titanium mononitride (Fm-3m), cleavage along a (100) plane doped with Hf at Ti sites, 1 Hf per 4 primitive 2D cells (2.79 nm⁻²), neutral cell, cleavage plane between layers 2.12 Å apart, both faces expose Ti and N
functional: DFT-r2SCAN
unrelaxed separation energy at an opening displacement of 2.2 Å: 3.145 J/m²
decohesion energy for complete rigid separation: 3.454 J/m²

osmium (P63/mmc), freestanding 1.08 nm (0001) film, 5 atomic layers thick, top surface covered by an ordered hydrogen overlayer at 7.7 atoms nm⁻²
functional: PBEsol + non-self-consistent spin-orbit coupling on rescaled r²SCAN geometries
N(EF) per atom of the conductor: 1.11 states/(eV atom)

solution-phase oxidation by ClO⁻ of the Si–Si linkage in SiH(OH)2–SiH3 (a cluster mimicking silicon, with water as solvent), multistep oxidation in 1 M etchant with 3 extra explicit solvent waters
functional: B3LYP-D4/C-PCM
remark: this method missed its lab check; only the oxidant's O transfer was searched, and its Cl transfer may be much faster
free energy difference at 25 °C between the two points that fix the ωB97M-V barrier (upper minus lower): 29.6 kJ mol⁻¹

hydroxylated α-Al2O3(0001), with 15.3 bridging OH per nm², band of the O-H stretch of hydrogen-bonded OH bonded to two Al (the 4th highest in wavenumber of 4 such; one mode per cell) at the reacting site after the step O-H* + (O)2HfCl2* → (O)3HfCl* + HCl (earlier: HfCl4 binds at O-H and loses Cl as HCl, then the grafted group loses Cl as HCl to another O-H), 1.4 nm² cell
functional: r²SCAN+rVV10
remark: such values missed their lab check in r2SCAN+rVV10; the product may have lower forms; rough for a hydrogen-bonded group
band position with Morse anharmonic correction: 3440 cm^-1

bare Co(0001) following chlorine adsorption, 1.6 × 10¹⁴ cm⁻² Cl added, in-plane supercell area: 0.63 nm2
functional: r²SCAN+rVV10
remark: from a provisional projection
mean Cl-Co ICOHP (added Cl bonded to 3 Co, in an hcp hollow): -1.55 eV
mean Cl-Co bond order ICOBI (added Cl bonded to 3 Co, in an hcp hollow): 0.23

Ti diffusion along the Σ5 (210)[001] symmetric tilt grain boundary in fcc Ir
functional: RPBE
remark: the same calculation in r2SCAN missed its lab check
substitutional Ti energy relative to the most stable Ti site there: 0.00 eV
relative energy of the substitutional Ti–vacancy pair on Ir sites, referenced to the most stable Ti state there: 1.15 eV
energy of the Ti interstitial/interstitialcy relative to the lowest-energy Ti configuration there: 1.52 eV

monoclinic hafnium dioxide, W–vacancy defect pair (W_Hf–V_Hf), total magnetic moment 0 μB for q = 0 and 1 μB for q = -1
functional: DFT-HSE06
remark: one charge is never the lowest (negative U); one vibration describes it poorly; from an extrapolated curve; such values missed their lab check
SHR in charge state 0, from the geometry of charge state -1: 46

niobium mononitride (P-6m2), Ag interstitial (Ag_i)
functional: DFT-r2SCAN
partial charge on silver from Bader analysis: -0.25 e
magnetic moment on the Ag atom: 0 μ_B
defect relaxation volume: 24.0 Å3
shortest Ag-N interatomic distance: 1.99 Å
shortest Ag-Nb interatomic distance: 2.43 Å

amorphous In-Ga-Zn oxide (In:Ga:Zn = 1:3:6), O vacancy (charge 0)
functional: DFT-r2SCAN
remark: not checked against measurements; a learned potential made the glass; with the core hole its sign may differ; some sites may ionize in a larger cell; some sites include a lasting rearrangement of the glass
initial-state O 1s core-level shift (CLS) in binding energy versus the same atoms in the pristine host, averaged first over O within a 4 Å radius of the defect and then over 33 defect sites: 0.00 eV
initial-state O 1s BE shift (avg. over O within 4 Å of the defect vs. same atoms without it, min. of 33 sites): -0.21 eV
highest of 33 per-site averages of the initial-state O 1s XPS binding energy shift for oxygen within 4 Å of the defect, with respect to the same atoms in its absence: 0.14 eV
spread (1σ) of the initial-state O 1s BE shift among 33 sites, each the average over O atoms within 4 Å of the defect, relative to the same atoms in the defect-free structure: 0.07 eV

the gas-phase dissociative electron attachment e⁻ + Pt(MeCp)Me2(NH2) → Pt(MeCp)Me(NH2) + CH3⁻
functional: r²SCAN-D4//ωB97X-D3(BJ)
remark: not checked against measurements
thermochemical threshold Eth(0 K): 1.87 eV

amorphous In-Ga oxide (In:Ga = 1:2), In atom (bonded to 5 O; to 6 O without the defect; 2.50 Å from the defect) at an O vacancy (charge 0; the missing O was bonded to 2 In and 1 Ga; nearest metals Ga at 1.4 Å, In at 2.1 Å, In at 2.5 Å, Ga at 2.9 Å and Ga at 3.3 Å)
functional: DFT-r2SCAN
remark: such values missed their lab check, which had only other elements; a learned potential made the glass
C_Q (e²qQ/h) of ¹¹⁵In: 171 MHz
asymmetry ηQ of the quadrupole coupling tensor: 0.55

a-In–Ga–Zn–O with cation ratio In:Ga:Zn = 2:1:2, Zn atom (bonded to 4 O at 1.88 to 2.03 Å), defect-free, melt-quenched sample 7
functional: HSE06 on r²SCAN geometries
remark: such values missed their lab check; a learned potential made the glass
nuclear quadrupole coupling constant C_Q of ⁶⁷Zn: 18.8 MHz

indium gallium oxide (amorphous, 2 In per 1 Ga), O atom (bonded to 3 In and 1 Ga; 3.32 Å from the defect) at interstitial H (charge -1; as H on metal; nearest metals Ga at 1.8 Å, In at 1.9 Å, Ga at 2.5 Å, Ga at 2.9 Å and Ga at 3.1 Å)
functional: LAK on r²SCAN geometries
remark: such values missed their lab check; a learned potential made the glass; usually not the lowest form at this charge
electric quadrupole coupling constant C_Q of the O-17 nucleus: 3.51 MHz

pristine Ru(0001), band of the C-C stretch of CH bonded to two C (mixed with the bend of CH bonded to two C and Ru; C-C stretch of CH bonded to two C and Ru; one mode per cell) at the reacting site before the step C5H5* + H* → CpH (earlier: CpH dissociates at a bond to H), slab model with a cell area of 1.0 nm²
functional: rev-vdW-DF2
mean length of the bonds involved in the stretch: 1.452 Å

(0001)-oriented wurtzite Al0.67Sc0.33N between shorted (111)-oriented platinum electrodes, 8 cation planes thick, ordered alloy with zigzag chains of the rarer cation, fcc Pt strained to fit the film, abrupt single-domain model, with Nb in place of the metal of the electrode's first plane at its top interface, polarized toward the top interface, at the interface that the polarization points away from
functional: r²SCAN+rVV10
remark: not checked against measurements; an electrode reconstructed
2D density of N(film)···Pt(electrode) close contacts: 10.9 per nm²
shortest contact distance between film N and electrode Pt atoms: 2.09 Å
average N–Pt contact length (N in the film, Pt in the electrode): 2.12 Å
2D density of Sc(film)···Pt(electrode) close contacts: 14.5 per nm²
shortest contact distance between film Sc and electrode Pt atoms: 2.66 Å
average Sc–Pt contact length (Sc in the film, Pt in the electrode): 3.31 Å

a layer of atomic N on the Al-terminated NiAl(100) surface, 4.5 N atoms/nm²
functional: r²SCAN+rVV10 on rescaled rev-vdW-DF2 geometries
remark: the same calculation in rev-vdW-DF2 missed its lab check on pure metals; the clean slab may be magnetic
average binding energy per N with μ_N = E(NH3, g) − (3/2) E(H2, g), negative if exothermic: -0.58 eV

rutile germanium oxide (P42/mnm), substitutional W impurity at the Ge site (W_Ge), q = +2
functional: DFT-PBEsol
remark: rough, as a distortion around the defect is nearly unstable
k_stretch(W–O) for the 4 nearest O atoms: 13.5 eV/Å²
W–O stretching force constant for the 5th to 6th nearest O atoms: 9.8 eV/Å²

dipalladium silicide (P-62m), substitutional Os impurity at the Si site (Os_Si), energetically preferred site among the inequivalent ones
functional: DFT-r2SCAN
remark: not checked against measurements
dissolution energy of Os with elemental bulk Os and Si as reference states: 4.17 eV

Zn/Si co-substituted GaN in the layered hexagonal phase, kept flat, with cation-site fractions of 8.33% and 8.33%, respectively, film constrained in plane to the (0001) net of the wurtzite phase, equibiaxial strain -2%, alloy modeled by one Ga40Zn4Si4N48 SQS
functional: DFT (LDA)
remark: not checked against measurements
energy difference from the wurtzite film, E − E_film(wurtzite): 647.0 meV per formula unit

uncoated AlN(10-10) substrate, ordered monolayer of the carboxylic acid C7H5F9O2 (R-COOH → RCOO* + H*, R = 1H,1H,2H,2H-perfluorohexyl, H* on a surface anion), Γ = 2.59 molecules nm⁻², 2/cell
functional: rev-vdW-DF2
remark: this kind of calculation missed its lab check; such changes were mostly too negative
vacuum level shift ΔE_vac on coating, excluding band bending: -0.12 eV

amorphous In-Ga-Zn oxide (In:Ga:Zn = 5:1:6), Zn atom (bonded to 5 O; 3.76 Å from the defect) at an O vacancy holding one H (charge +1; as H on metal; the missing O was bonded to 3 In; nearest metals In at 2.1 Å, In at 2.3 Å, In at 2.5 Å, Zn at 3.4 Å and In at 3.5 Å)
functional: LAK on r²SCAN geometries
remark: such values missed their lab check; a learned potential made the glass
nuclear quadrupole coupling constant C_Q of ⁶⁷Zn: 15.9 MHz

4H-carborundum (P63mc), P–Sc defect pair (P_Si–Sc_Si), 4H polytype, charge +1, spin 1/2, on the quasi-cubic site of Si and the quasi-cubic site of Si, about C1 symmetry, nucleus: Sc with 5 C at 2.09 to 2.93 Å, part of the defect, 2.15 Å from the atom with the most spin
functional: DFT-HSE06
remark: transition-metal guests' couplings missed their lab check; rough, as it's sensitive to the k-mesh
A(⁴⁵Sc) principal value of smallest magnitude: 0.79 MHz
middle-magnitude principal ⁴⁵Sc HFCC: -7.69 MHz
largest-magnitude principal ⁴⁵Sc HFCC: 92.5 MHz
⁴⁵Sc hyperfine A_iso (core-polarization term): -16.3 MHz

Si penetration into Rh(111), θ = 1.8 Si atoms nm⁻², penetration from the preferred surface site to the preferred site 2.15–4.3 Å deep
functional: BEEF-vdW + harmonic transition-state theory on rescaled rev-vdW-DF2 geometries and vibrations
remark: not checked against measurements; the saddle leads to a state with a displaced host atom
decadic logarithm of the 200 °C rate coefficient in s⁻¹: -15.5
decadic logarithm of the 300 °C rate coefficient in s⁻¹: -10.6
decadic logarithm of the 400 °C rate coefficient in s⁻¹: -7.1

wurtzite ZnO (P63mc), Pd on Zn's site, charge +1, spin 3/2, about C3v symmetry, nucleus: Zn with 4 O at 1.96 to 2.01 Å, 3.29 Å from the atom with the most spin, mean of 3 alike
functional: DD-PBE0 on HSE06 geometries
⁶⁷Zn quadrupolar coupling constant CQ: 9.47 MHz
spin-up minus spin-down electron count in the atom's Voronoi cell: 0.003 electrons

the reaction Mo((CH3)3CN)2(N(CH3)2)2* → Mo(CH3C(CH2)(CH3)N)((CH3)3CN)(N(CH3)2)2* + H* on Mo(321) precovered with 9.0 NH per nm², 1.67 nm² cell
functional: harmonic transition-state theory on optB88-vdW//rev-vdW-DF2
remark: the same calculation in rev-vdW-DF2 missed its lab check on clean surfaces' barriers; the layer rearranges into a higher form than its reference, and a lower one may exist; it may split as it lands; the barrier may be far too high, as the path may not begin at the reactant's lowest pose; the search may have missed a lower arrangement of the layer; may be too fast, as any rise to the separated fragments isn't counted
log10 of the rate constant of the forward reaction in s⁻¹ at 200 °C: -6.8
log10 of the rate constant of the forward reaction in s⁻¹ at 300 °C: -2.8
log10 of the rate constant of the forward reaction in s⁻¹ at 400 °C: 0.0

rutile titania (P42/mnm), substitutional Tc impurity at the Ti site (Tc_Ti), total magnetic moment 0 μB for q = +3 and 1 μB for q = +2
functional: r²SCAN + one-dimensional multiphonon theory with HSE06 coupling
remark: depends on the cell's size; other routes probably dominate; such values missed their lab check badly, and real capture can be far faster
electron-capture cross section of the +3 charge state at 300 K, direct multiphonon process: 8.5e-18 cm²

gaseous Fe(CO)4, name: tetracarbonyliron
functional: binary-encounter-Bethe (BEB) theory on G0W0 levels//ωB97X-D3(BJ)
remark: not checked against measurements; a ground state's spin is unsure
electron collisional ionisation rate coefficient in a Maxwellian plasma with kT_e = 2 eV: 4.9e-16 m³/s
electron collisional ionisation rate coefficient in a Maxwellian plasma with kT_e = 3 eV: 3e-15 m³/s
electron collisional ionisation rate coefficient in a Maxwellian plasma with kT_e = 5 eV: 1.7e-14 m³/s
electron collisional ionisation rate coefficient in a Maxwellian plasma with kT_e = 10 eV: 9.2e-14 m³/s

cubic diamond (carbon), C–H defect pair (C_i–H_i), total magnetic moment 0 μB for q = +1 and 1 μB for q = 0
functional: DD-r²SCAN
remark: such values missed their lab check
free-to-bound emission linewidth at 0 K (electron capture in charge state +1): 0.24 eV
PL band width W(0 K) for hole capture by the 0 state: 0.23 eV

shorted FeCAP made of (001)-oriented Pca21 HfO2 and Mo(110) electrodes, 8 cation planes thick, bcc Mo strained to fit the film, abrupt single-domain model, polarization counted from cubic fluorite, with 1/2 O removed and 1/2 N added for each outermost cation at its top interface
functional: PBEsol on r²SCAN+rVV10 geometries
remark: not checked against measurements; such voltages were far off in lab checks, mostly with the wrong sign
built-in potential Vbi (n-type Schottky barrier at the top electrode minus that at the bottom, at D = 0): -0.24 V

amorphous Ga2O3 (a-Ga2O3), Ga atom (neighbours O at 1.85, 1.87, 1.89 and 2.06 Å; nearest metal Ga at 2.61 Å; 5.06 Å from the defect) at an O vacancy holding one H (charge 0; as H on metal; the missing O was bonded to 3 Ga; nearest metals Ga at 1.5 Å, Ga at 2.0 Å, Ga at 3.0 Å, Ga at 3.2 Å and Ga at 3.3 Å)
functional: LAK on r²SCAN geometries
remark: a learned potential made the glass; this form is never the stable one in HSE06
s-channel spin population in the atom's projector augmented-wave sphere: 0.053 electrons
atomic p spin population (PAW sphere): 0.048 electrons
net spin of d character in the atom's projector augmented-wave sphere: 0.013 electrons

Ti(CH3CH(CH3)O)4 adsorbed on Si-terminated C54-TiSi2(111) precovered with 7.7 Cl per nm², periodic surface cell of 1.82 square nanometres
functional: rev-vdW-DF2
remark: the surface itself rearranges; an adsorbed state may be short-lived; may include a further rebuilding of the surface
total net Bader charge summed over the adsorbate atoms: 0.01 e
ΔΦ (after minus before adsorption): 0.14 eV
highest harmonic vibrational frequency of the adsorbate: 3023 cm^-1

a-In–Ga–Zn–O with cation ratio In:Ga:Zn = 1:2:1, O atom (of a hydroxyl; neighbours Ga at 1.93 Å (which has 5 O), Ga at 1.94 Å (4 O); H at 0.970 Å; 0.97 Å from the defect) at interstitial H (charge +1; as a hydroxyl; nearest metals Ga at 2.5 Å, Ga at 2.5 Å, Zn at 2.9 Å, In at 3.0 Å and In at 3.9 Å)
functional: LAK ΔSCF on r²SCAN geometries
remark: a learned potential made the glass; without the cell's charged background, about 0.2 eV higher per unit of positive charge
O 1s BE shift vs. mean O BE of the defect-free film: 2.24 eV